DFT results

crystal; space group; system; functional; remark; result
HfTiNi4; F-43m; neutral Ti-on-Ni antisite, 24-atom cell; HSE06; -; density of states N(E) averaged over approximately EF ± 0.4 eV 0.623 states/eV per atom
Ti2RhPtCu2Al2; P-4m2; -; rev-vdW-DF2; -; density of states N(E) averaged over approximately EF ± 0.4 eV 0.556 states/eV per atom
Rh2Sn3Pb; Fmm2; -; LAK; -; density of states N(E) averaged over approximately EF ± 0.4 eV 0.400 states/eV per atom
Ir4Al2InSn3; Pm; -; PBEsol; -; "density of states N(E) averaged over approximately EF ± 0.4 eV 0.334 states/eV per atom; ΔH_mix relative to Ir4In3Sn3 (P2/m) and Ir4Al3Sn3 (P2/m) -3.907 meV atom⁻¹"
VSn4S5Se5; P3m1; neutral Li interstitial, 45-atom cell; r²SCAN+D3(BJ); -; "density of states N(E) averaged over approximately EF ± 0.4 eV 0.282 states/eV per atom; DOS spin polarization near EF 51.98 %"
MgPd5Te; P4/mmm; -; SOGGA; -; density of states N(E) averaged over approximately EF ± 0.4 eV 0.306 states/eV per atom
UFe2Si2; I4/mmm; iron-site manganese, 1 in 10; r²SCAN; doubtful; "density of states N(E) averaged over approximately EF ± 0.4 eV 0.691 states/eV per atom; DOS spin polarization near EF 30.33 %; total spin moment ms of the cell 6.13 μB; highest spin moment of any atom 2.013 μB"
TiWCoPt; Pmmm; platinum-site iridium, 1 in 8; TM; -; density of states N(E) averaged over approximately EF ± 0.4 eV 0.888 states/eV per atom
β-MoGe2; I4/mmm; Pb substituting for Mo, 20% Pb; PBEsol; -; density of states N(E) averaged over approximately EF ± 0.4 eV 0.443 states/eV per atom
Hf2Ti2BiSb; I4mm; antimony-site cadmium, 1 in 5; r²SCAN+D3(BJ)-ATM+SOC; -; density of states N(E) averaged over approximately EF ± 0.4 eV 0.677 states/eV per atom
La2Rh2Au; P4/mbm; neutral missing gold atom, 30-atom cell; r²SCAN; -; density of states N(E) averaged over approximately EF ± 0.4 eV 0.560 states/eV per atom
MnCo2Sn; Fm-3m; Nb substituting for Sn, 1 in 8; PBEsol; -; "density of states N(E) averaged over approximately EF ± 0.4 eV 0.420 states/eV per atom; DOS spin polarization near EF 50.06 %; total spin moment ms of the cell 41 μB; highest spin moment of any atom 3.340 μB"
Zr3O; P6_322; -; BEEF-vdW; -; density of states N(E) averaged over approximately EF ± 0.4 eV 0.709 states/eV per atom
hexagonal Pd2Ge; P-62m; -; optB86b-vdW; -; density of states N(E) averaged over approximately EF ± 0.4 eV 0.245 states/eV per atom
Y4FeZn3; P4/mmm; neutral zinc-on-yttrium antisite (8-fold site), 32-atom cell; LDA; -; "density of states N(E) averaged over approximately EF ± 0.4 eV 1.054 states/eV per atom; DOS spin polarization near EF -32.26 %; highest spin moment of any atom 1.916 μB"
MnPdCu4; F-43m; neutral manganese-on-palladium antisite, 24-atom cell; HSE06; -; "density of states N(E) averaged over approximately EF ± 0.4 eV 0.302 states/eV per atom; DOS spin polarization near EF -15.16 %; total spin moment ms of the cell 23.15 μB; highest spin moment of any atom 4.505 μB"
IrSn2; Fm-3m; tin-site beryllium, 3.12% Be; PBEsol; -; density of states N(E) averaged over approximately EF ± 0.4 eV 0.474 states/eV per atom
Ni6Zn2C; P4/mmm; carbon-site nitrogen, 1 in 4; PBEsol; -; density of states N(E) averaged over approximately EF ± 0.4 eV 0.646 states/eV per atom
HfAg3S4; P-43m; -; HSE06; -; density of states N(E) averaged over approximately EF ± 0.4 eV 0.602 states/eV per atom
La6NO5; C2/m; -; PBEsol; -; "density of states N(E) averaged over approximately EF ± 0.4 eV 0.419 states/eV per atom; shear modulus (VRH average) 68.35 GPa; E_VRH 176.1 GPa; Poisson's ratio νH in the Hill approximation 0.288; longitudinal acoustic velocity (polycrystalline average) 5.476 km s⁻¹; aggregate shear-wave velocity VS 2.987 km s⁻¹"
Rh3Cu5; R-3m; neutral N interstitial, 32-atom cell; HSE06; -; density of states N(E) averaged over approximately EF ± 0.4 eV 0.519 states/eV per atom
Cr5S8; C2/m; neutral N interstitial, 26-atom cell; rMS-RPBEl; not the ground state; "density of states N(E) averaged over approximately EF ± 0.4 eV 0.283 states/eV per atom; DOS spin polarization near EF 55.75 %; total spin moment ms of the cell 25.05 μB; highest spin moment of any atom 2.805 μB"
NbW3Se5Te3; P1; selenium-site sulfur (site 5 of 5), 1 in 10; HSE06; -; density of states N(E) averaged over approximately EF ± 0.4 eV 0.251 states/eV per atom
CoPd8; I4/mmm; -; r²SCAN+rVV10; -; "density of states N(E) averaged over approximately EF ± 0.4 eV 1.038 states/eV per atom; DOS spin polarization near EF -30.94 %; highest spin moment of any atom 2.367 μB"